a-InGaZnO$_4$ cooled at a rate of 270 × 10¹² K/s, Ga atom (bonded to 5 O; 3.59 Å from the defect) at interstitial H (charge -1; as H on metal; nearest metals Ga at 1.7 Å, In at 2.3 Å, Ga at 2.5 Å, Ga at 2.6 Å and Zn at 3.1 Å)
functional: HSE06 on r²SCAN geometries
remark: such values missed their lab check; a learned potential made the glass; usually not the lowest form at this charge
C_Q(⁷¹Ga): 15.9 MHz